Computed values

- CdSSe₄ (Pmn2₁, #31), +1.6% strain along [100], no Poisson relaxation: r2SCAN+D3(BJ) orientationally averaged effective hole mass (harmonic average) 0.548 m_0, elastic strain energy 1.220 meV per atom, uniaxial stress (tension positive) 0.893 GPa